r2SCAN predicts that RuPt (space group Pmma) (fixed FePt cell) has a mean distance to the nearest neighbour of 2.651 Å and a mean distance from the Ru site to its 12 nearest neighbours of 2.694 Å.
PBEsol predicts that ordered SnCdSe₁.₅Te₀.₅ (space group Pm) (fixed Zn₂Cd₂Se₃Te cell) has a mean distance to the nearest neighbour of 2.866 Å and a mean distance from the Sn site to its 4 nearest neighbours of 2.981 Å.
r2SCAN predicts that RbPtO₆I (space group P312) ((11-20) plane strained biaxially by +1.6%, remaining dimensions unchanged) has a mean distance to the nearest neighbour of 2.040 Å, a shortest distance from Rb to its first shell of neighbours of 2.913 Å and a longest distance from Rb to its first shell of neighbours of 2.930 Å.
r2SCAN gives Pd₄S (space group P-42₁c) (uniaxial strain ∥ [110]: +2%, transverse dimensions constant) a mean distance to the nearest neighbour of 2.358 Å, a shortest distance from Pd to its first shell of neighbours of 2.347 Å and a longest distance from Pd to its first shell of neighbours of 2.509 Å.
r2SCAN gives NbB₂ (space group Pmmn) (fixed WB₂ cell) a mean distance to the nearest neighbour of 1.945 Å and a mean distance from the Nb site to its 8 nearest neighbours of 2.323 Å.
r2SCAN gives Ga₆P₅Sb (space group P3m1) (fixed In₆P₅Sb cell) a mean distance to the nearest neighbour of 2.563 Å and a mean distance from the Ga site to its 4 nearest neighbours of 2.607 Å.
HSE06 gives Cs₂PbBr₆ (space group Fm-3m) (fixed Cs₂TiBr₆ cell) a mean distance to the nearest neighbour of 2.958 Å and a mean distance from the Pb site to its 6 nearest neighbours of 2.696 Å.
r2SCAN gives GeSi₅ (space group C2/m) (fixed SnSi₅ cell) a mean distance to the nearest neighbour of 2.425 Å and a mean distance from the Ge site to its 4 nearest neighbours of 2.465 Å.